With DFT-r2SCAN, we obtain for polar orthorhombic (Pca21) HfO2 with Ca on 6.25% of the cation sites and compensating vacancies on 3.12% of the O sites ((111) film at -2% biaxial strain, one quasi-random Hf30Ca2O62 cell, uniform polarization reversal with the polar and spacer layers swapping roles) (remark: the same calculation in r2SCAN+rVV10 missed its lab check; real films switch at far lower fields) a forward-switching intrinsic Ec, from the steepest gradient of the energy–polarization path of 8.6 MV/cm and a backward intrinsic coercive field (maximum-slope estimate from the switching path) of 6.2 MV/cm.

With DFT (LDA), we obtain for polar orthorhombic (Pca21) Hf0.5Zr0.5O2 ((011) film at -1% biaxial strain, one quasi-random Hf16Zr16O64 cell, uniform polarization reversal with oxygen crossing the cation planes, through Pbcm) (remark: the same calculation in r2SCAN+rVV10 missed its lab check; real films switch at far lower fields) a forward-switching intrinsic Ec, from the steepest gradient of the energy–polarization path of 16.5 MV/cm and a backward intrinsic coercive field (maximum-slope estimate from the switching path) of 16.7 MV/cm.

Calculations on polar orthorhombic (Pca21) ZrO2 with In on 6.25% of the cation sites and compensating vacancies on 1.56% of the O sites ((111) film at +2% biaxial strain, one quasi-random Zr30In2O63 cell, uniform polarization reversal with the polar and spacer layers swapping roles) with r2SCAN+rVV10 (remark: this method missed its lab check; real films switch at far lower fields) yield a forward-switching intrinsic Ec, from the steepest gradient of the energy–polarization path of 6.0 MV/cm and a backward intrinsic coercive field (maximum-slope estimate from the switching path) of 6.3 MV/cm.

With DFT (LDA), we obtain for polar orthorhombic (Pca21) Hf0.5Zr0.5O2 with Eu on 12.5% of the cation sites and compensating vacancies on 3.12% of the O sites (stress-free, one quasi-random Hf14Zr14Eu4O62 cell, uniform polarization reversal with oxygen crossing the cation planes, through Pbcm) (remark: the same calculation in r2SCAN+rVV10 missed its lab check; real films switch at far lower fields) a forward-switching intrinsic Ec, from the steepest gradient of the energy–polarization path of 20.9 MV/cm and a backward intrinsic coercive field (maximum-slope estimate from the switching path) of 29.2 MV/cm.

Calculations on wz-GaN:Zn,Hf with 8.33% Zn and 8.33% Hf as percentages of all cation sites ((0001) film at -2% biaxial strain, one quasi-random Ga40Zn4Hf4N48 cell, uniform polarization reversal through the layered hexagonal structure) with DFT (LDA) (remark: the same calculation in r2SCAN+rVV10 missed its lab check; real films switch at far lower fields) yield a forward-switching intrinsic Ec, from the steepest gradient of the energy–polarization path of 45.8 MV/cm and a backward intrinsic coercive field (maximum-slope estimate from the switching path) of 44.1 MV/cm.

Calculations on wz-Al0.75Sc0.25N:Zn,Si with 4.17% Zn and 4.17% Si as percentages of all cation sites (stress-free, one quasi-random Al32Sc12Si2Zn2N48 cell, uniform polarization reversal through the layered hexagonal structure) with DFT (LDA) (remark: the same calculation in r2SCAN+rVV10 missed its lab check; real films switch at far lower fields) yield a forward-switching intrinsic Ec, from the steepest gradient of the energy–polarization path of 13.7 MV/cm and a backward intrinsic coercive field (maximum-slope estimate from the switching path) of 13.7 MV/cm.

Calculations on wz-AlN:B,La with 4.17% B and 4.17% La as percentages of all cation sites (stress-free, one quasi-random Al44B2La2N48 cell, uniform polarization reversal through the layered hexagonal structure) with DFT-PBEsol (remark: the same calculation in r2SCAN+rVV10 missed its lab check; real films switch at far lower fields) yield a forward-switching intrinsic Ec, from the steepest gradient of the energy–polarization path of 31.0 MV/cm and a backward intrinsic coercive field (maximum-slope estimate from the switching path) of 33.0 MV/cm.

With DFT-PBEsol, we obtain for wz-AlN:Sr,Zr with 25% Sr and 25% Zr as percentages of all cation sites (stress-free, one quasi-random Al24Sr12Zr12N48 cell, uniform polarization reversal through the layered hexagonal structure) (remark: the same calculation in r2SCAN+rVV10 missed its lab check; real films switch at far lower fields) a forward-switching intrinsic Ec, from the steepest gradient of the energy–polarization path of 25.5 MV/cm and a backward intrinsic coercive field (maximum-slope estimate from the switching path) of 16.4 MV/cm.

Calculations on polar orthorhombic (Pca21) ZrO2 with La on 6.25% of the cation sites and compensating vacancies on 1.56% of the O sites ((001) film at +2% biaxial strain, one quasi-random Zr30La2O63 cell, uniform polarization reversal with oxygen crossing the cation planes, through Pbcm) with DFT-r2SCAN (remark: the same calculation in r2SCAN+rVV10 missed its lab check; real films switch at far lower fields) yield a forward-switching intrinsic Ec, from the steepest gradient of the energy–polarization path of 14.7 MV/cm and a backward intrinsic coercive field (maximum-slope estimate from the switching path) of 14.6 MV/cm.

Calculations on polar orthorhombic ZrO2 (space group Pca2₁) ((101) film at +3% biaxial strain, uniform polarization reversal with the polar and spacer layers swapping roles) with DFT-r2SCAN (remark: the same calculation in r2SCAN+rVV10 missed its lab check; real films switch at far lower fields) yield a forward-switching intrinsic Ec, from the steepest gradient of the energy–polarization path of 4.9 MV/cm and a backward intrinsic coercive field (maximum-slope estimate from the switching path) of 4.9 MV/cm.

With DFT-r2SCAN, we obtain for polar orthorhombic (Pca21) HfO2 with Y on 12.5% of the cation sites and compensating vacancies on 3.12% of the O sites ((111) film at 0% biaxial strain, one quasi-random Hf28Y4O62 cell, uniform polarization reversal through the tetragonal structure) (remark: the same calculation in r2SCAN+rVV10 missed its lab check; the tetragonal structure is distorted; real films switch at far lower fields) a forward-switching intrinsic Ec, from the steepest gradient of the energy–polarization path of 15.8 MV/cm and a backward intrinsic coercive field (maximum-slope estimate from the switching path) of 7.7 MV/cm.

With r2SCAN+rVV10, we obtain for polar orthorhombic (Pca21) HfO2 with In on 6.25% of the cation sites and compensating vacancies on 1.56% of the O sites ((001) film at 0% biaxial strain, one quasi-random Hf30In2O63 cell, uniform polarization reversal with oxygen crossing the cation planes, through Pbcm) (remark: this method missed its lab check; real films switch at far lower fields) a forward-switching intrinsic Ec, from the steepest gradient of the energy–polarization path of 20.6 MV/cm and a backward intrinsic coercive field (maximum-slope estimate from the switching path) of 18.2 MV/cm.